{"formula": "reactant complex (RC) of the oxidative addition RhCl3(g) + Cl2(g) → RhCl5(g)", "case": "singlet spin state", "xc": "ωB97X-D3(BJ)", "interatomic distance for the Cl–Cl bond that undergoes cleavage [Å]": 1.98, "Mayer bond index of the scissile Cl–Cl bond": 1.08, "bond distance d_Rh–Cl of the shorter bond created by the reaction [Å]": 2.46, "rhodium–chlorine Mayer bond order for the shorter bond formed during the reaction": 0.38, "rhodium–chlorine distance of the longer bond formed during the reaction [Å]": 3.56, "Mayer BO of the longer Rh-Cl bond created by the reaction": 0.03}